{"compound": "monoclinic In4PdSr(100)", "space_group": "No. 11", "system": "slab thickness = 4.4 Å", "method": "DFT-PBEsol", "workfunction [eV]": 3.71}
{"compound": "monoclinic CoIr2(100)", "space_group": "No. 12", "system": "slab thickness = 9.3 Å", "method": "SOGGA", "workfunction [eV]": 5.15}
{"compound": "Ti2Pd", "system": "(101) film, about 12 Å thick, with Bi for the outermost Ti", "method": "DFT-r2SCAN", "workfunction [eV]": 4.40}
{"compound": "trigonal NbTiHfN3(11-20)", "space_group": "No. 156", "system": "slab thickness = 6.2 Å", "method": "DFT-HSE06", "workfunction [eV]": 3.15}
{"compound": "Nb3C2", "space_group": "R-3c", "system": "(0001) surface, 15.0 Å film", "method": "r2SCAN+SOC", "workfunction [eV]": 4.75}
{"compound": "tetragonal Ag2ScY3(110)", "space_group": "No. 123", "system": "slab thickness = 5.0 Å", "method": "DFT-r2SCAN", "workfunction [eV]": 3.02}
{"compound": "tetragonal RhZrMg(100)", "space_group": "No. 129", "system": "slab thickness = 9.7 Å", "method": "DFT-r2SCAN", "workfunction [eV]": 3.78}
{"compound": "orthorhombic Al4CuPdCa2(010)", "space_group": "No. 38", "system": "slab thickness = 10.4 Å", "method": "HISS", "workfunction [eV]": 3.76}
{"compound": "Heusler AlPd2Ti(110)", "space_group": "No. 225", "system": "slab thickness = 6.6 Å", "method": "HISS", "workfunction [eV]": 4.20}
{"compound": "tetragonal MoTa3(100)", "space_group": "No. 139", "system": "slab thickness = 4.6 Å", "method": "DFT (LDA)", "workfunction [eV]": 4.47}
{"compound": "MnCu2Zn6", "space_group": "C2/m", "system": "(010) surface, 3.8 Å film", "method": "vdW-DF-cx", "remark": "not the ground state", "workfunction [eV]": 3.85}
{"compound": "orthorhombic InAg2(010)", "space_group": "No. 62", "system": "slab thickness = 8.4 Å", "method": "MS1", "workfunction [eV]": 4.16}
{"compound": "rhombohedral AlZn2AgSc4(10-10)", "space_group": "No. 166", "system": "slab thickness = 6.8 Å", "method": "DFT (LDA)", "workfunction [eV]": 3.61}
{"compound": "monoclinic W2TaZrC4(010)", "space_group": "No. 11", "system": "slab thickness = 7.8 Å", "method": "HSE12s", "workfunction [eV]": 3.97}
{"compound": "hexagonal AuBaGe(11-20)", "space_group": "No. 187", "system": "slab thickness = 4.4 Å", "method": "DFT (LDA)", "workfunction [eV]": 3.08}
{"compound": "tetragonal RuLaGe(100)", "space_group": "No. 129", "system": "slab thickness = 4.3 Å", "method": "DFT-PBEsol", "workfunction [eV]": 3.44}
{"compound": "TiTa2NbC4", "space_group": "P4mm", "system": "(110) surface, 6.6 Å film", "method": "HSEsol", "remark": "doubtful", "workfunction [eV]": 3.47}
{"compound": "Rb", "space_group": "I4/mmm", "system": "(001) surface, 5.3 Å film", "method": "DFT-PBEsol", "workfunction [eV]": 1.99, "lab value": "Rb (phase not stated): work function 2.16 eV (average of many determinations)"}
{"compound": "tetragonal CdZr(110)", "space_group": "No. 129", "system": "slab thickness = 8.7 Å", "method": "r2SCAN+rVV10", "workfunction [eV]": 3.79}
{"compound": "monoclinic FeMnS3(010)", "space_group": "No. 11", "system": "slab thickness = 9.7 Å", "method": "HSEsol", "remark": "doubtful: this k-mesh is coarse for a metal", "workfunction [eV]": 5.62}
{"compound": "tetragonal SnCo4Sc5(110)", "space_group": "No. 123", "system": "slab thickness = 8.7 Å", "method": "DFT-HSE06", "remark": "doubtful", "workfunction [eV]": 3.83}
{"compound": "tetragonal SnIn4Te5(110)", "space_group": "No. 139", "system": "slab thickness = 12.4 Å", "method": "r2SCAN+SOC", "workfunction [eV]": 4.37}
{"compound": "tetragonal CuYP(110)", "space_group": "No. 109", "system": "slab thickness = 6.9 Å", "method": "WC", "workfunction [eV]": 3.41}
{"compound": "monoclinic W4NbS5Se5", "space_group": "No. 8", "system": "atomically thin sheet, 1-layer-thick film", "method": "rVV10", "remark": "doubtful", "workfunction [eV]": 5.60}